First-principles data

an O vacancy with added 2 F near the interface of monoclinic HfO2(001) on amorphous SiO2, 2.0 Å into the amorphous SiO2 from interface 1
functional: r²SCAN
remark: one site in one model; a nearby site is lower; a lower state of another sort isn't counted; not checked against measurements
energy released on binding 2 free F atoms at constant charge 0: 12.23 eV
binding energy (positive if bound) relative to 2 free F atoms (Fermi level at the CBM of monoclinic HfO2): 12.23 eV

interstitial H in amorphous In-Zn oxide (In:Zn = 1:2), 156-atom sample no. 6
functional: HSE06 (relaxed in HSE06) + transition-state theory with r2SCAN prefactors
remark: a learned potential made the glass; the activation energy is too high, to judge by measurements
log10 of the defect diffusivity in cm²/s, charge +1, 100 °C: -16.3
log10 of the defect diffusivity in cm²/s, charge +1, 200 °C: -13.0
log10 of the defect diffusivity in cm²/s, charge +1, 300 °C: -10.8
log10 of the defect diffusivity in cm²/s, charge +1, 400 °C: -9.3

C in Fd3̄m, substitutional S dopant, charge -1, spin 1/2, about C2v symmetry, nucleus: C with 3 C at 1.52 to 1.53 Å and 1 S at 1.79 Å, 1.79 Å from the atom with the most spin, mean of 2 alike
functional: r2SCAN on HSE06 geometries
remark: probably depends on the cell's size; in a test radical the isotropic part was over 25% off the all-electron value
isotropic ¹³C hyperfine coupling constant: 159 MHz
axial component b of the carbon-13 hyperfine tensor (A∥ = a + 2b): 7.69 MHz

one adsorbed Na atom on an Ni(111) substrate
functional: transition-state theory on RPBE
remark: the same calculation in r2SCAN+rVV10 missed its lab check on barriers; a barrier under about 0.01 eV isn't resolved; the prefactor is assumed, and may be tenfold off; only a scale, as the barrier is under 3 kT
hopping rate per path in the easiest direction at 25 °C: 5.3e+12 s⁻¹
hopping rate per path in the easiest direction at 100 °C: 6.9e+12 s⁻¹
hopping rate per path in the easiest direction at 250 °C: 1e+13 s⁻¹
hopping rate per path in the easiest direction at 400 °C: 1.3e+13 s⁻¹

Co(tmeda)Cl₂ + O → Co(CH₃N(CH₂)CH₂CH₂N(CH₃)CH₃)Cl₂ + OH in the gas phase, tmeda: tetramethylethylenediamine
functional: ωB97X-D3(BJ)
entropy of activation at 298 K and 1 bar, quartet pathway, referenced to the separated reactants: -158.4 J/(mol K)
zero-point vibrational energy contribution to the activation enthalpy from separated reactants, quartet path: -7.3 kJ mol⁻¹

acidic Ta–O hydrolysis (cluster: TaO(OH)₂-OTaO(OH)₂, model for: Ta₂O₅, etchant: aq. H₃O⁺), 4 extra explicit H2O, [etchant] = 1 M, hydrolysis pathway
functional: ωB97M-V/SMD//B3LYP-D4
remark: this method missed its lab check; the change with temperature is unreliable; the metal has fewer neighbors than in many solids, so may react far more easily than its film; the metal may hold too few waters; ωB97M-V's barriers on metals are below measured ones; forms with a further bridge, which can be much lower, were left out
log10 of the reaction rate per bond in 1/s from the Eyring equation at 80 °C with 1 M etchant: 3.2
log10 of the reaction rate per bond in 1/s from the Eyring equation at 160 °C with 1 M etchant: 4.9

an extra Y atom in amorphous Zr2Al2O7, charge +3, Fermi level at mid-gap, mean over cells' lowest sites
functional: PBEsol on r2SCAN geometries
remark: not checked against measurements; a learned potential made the glass
solution energy referenced to bulk Y: -4.45 eV
solution energy with a gas-phase Y atom as reference: -9.07 eV

monoclinic (P21/c) ZrO2 with Sc on 9.38% of the cation sites and V on 9.38% of the cation sites, stress-free, one quasi-random Zr26Sc3V3O64 cell
functional: LDA
remark: not checked against measurements
total energy relative to the ferroelectric orthorhombic phase (Pca21): -30.0 meV per formula unit

vitreous Ga₂O₃, one Kr atom
functional: rev-vdW-DF2 on r2SCAN+rVV10 geometries
remark: not checked against measurements; a learned potential made the glass
median over 5 cells of the minimum solution energy (relative to the free gas, negative if bound): 1.41 eV

α-cristobalite SiO₂ cut along the (101) plane and hydroxylated to 4.9 Q³ Si–OH groups per nm², etch step (*O)3SiBr + HF(g) + H2O(g) → (*O)3SiF + HBr(g) + H2O(g) (HF replacing Br, with H2O as the proton's relay), A_cell = 1.63 nm²
functional: rev-vdW-DF2//r2SCAN+rVV10
remark: r2SCAN+rVV10 missed its lab check on barriers; a higher saddle may lie on the way; a lower path may exist; the saddle covers only part of the step
energy barrier for the back reaction from the adsorbed product complex: 1.33 eV

gas-phase protolysis Pt(CH3)(cod)Cl + HCl → Pt(cod)Cl2 + CH4, cod: 1,5-cyclooctadiene
functional: ωB97X-D3(BJ)
length of the reacting Pt–C bond in the first reactant: 2.04 angstrom
Mayer bond order (MBO) of the reactive Pt–C bond in the first reactant: 0.92
Hirshfeld charge q_Pt in reactant 1: 0.39 e
d(H–Cl) of the reacting bond in the second reactant: 1.28 angstrom
BO_Mayer(H–Cl) of the reacting bond in reactant 2: 0.99

tetragonal (P42/nmc) Hf0.5Zr0.5O2 with Sr on 6.25% of the cation sites and compensating vacancies on 3.12% of the O sites, clamped to the polar phase's (111) plane at +2% biaxial strain, in its own lowest orientation, one quasi-random Hf15Zr15Sr2O62 cell
functional: GGA-PBEsol
remark: the same calculation in r2SCAN+rVV10 missed its lab check; the tetragonal cell is distorted, and is tetragonal only on average
energy difference from the polar Pca2_1 film, E − E_film(Pca2_1): -16.1 meV per formula unit

NF₃ on aminated monoclinic HfO₂(001) bearing 3.8 nm⁻² bridging NH₂ and 3.8 nm⁻² bridging OH, coverage 0.95 per nm², reacted: split into NF2 (on N) and F (on Hf), 1 F-N bond opened
functional: RPBE-D3//r2SCAN+rVV10
remark: not checked against measurements; the surface is metastable, as it has a lower form; other products may be lower
ΔE_ads, reactive, from the gas phase (exothermic < 0): -2.35 eV

F interstitial in 10:1:1 (In:Ga:Zn) amorphous In-Ga-Zn oxide, mean value over the sites
functional: r2SCAN + transition-state theory
remark: a learned potential made the glass; not checked against measurements; a lower hop is often missed; one hop doesn't show how mobile it is
decimal logarithm of the per-second rate for F hopping to another site over the lowest barrier, charge -1, at 100 °C: -2.2
decimal logarithm of the per-second rate for F hopping to another site over the lowest barrier, charge -1, at 250 °C: 2.1
decimal logarithm of the per-second rate for F hopping to another site over the lowest barrier, charge -1, at 400 °C: 4.5

gas-phase ligand exchange between ScBr₃ and In(CH₃)₃ to form Sc(CH₃)Br₂ and In(CH₃)₂Br
functional: collision-limit rate theory on r2SCAN-D4//ωB97X-D3(BJ)
remark: not checked against measurements; no saddle was found, and the real rate may be far lower; the pair may be trapped as a complex
upper bound on log10(k∞/cm³ molecule⁻¹ s⁻¹) at 100 °C: -14.2
upper bound on log10(k∞/cm³ molecule⁻¹ s⁻¹) at 200 °C: -13.0
upper bound on log10(k∞/cm³ molecule⁻¹ s⁻¹) at 300 °C: -12.2
upper bound on log10(k∞/cm³ molecule⁻¹ s⁻¹) at 400 °C: -11.6

amorphous-phase In₂O₃, O atom (bonded to 3 In; to 4 In without the defect; 1.86 Å from the defect) at interstitial H (charge +1; as a hydroxyl; nearest metals In at 2.4 Å, In at 2.6 Å, In at 2.7 Å, In at 2.9 Å and In at 3.0 Å)
functional: LAK on r2SCAN geometries
remark: such values missed their lab check; a learned potential made the glass; the sign means little, as η is near 1
oxygen-17 quadrupolar coupling C_Q: 4.11 MHz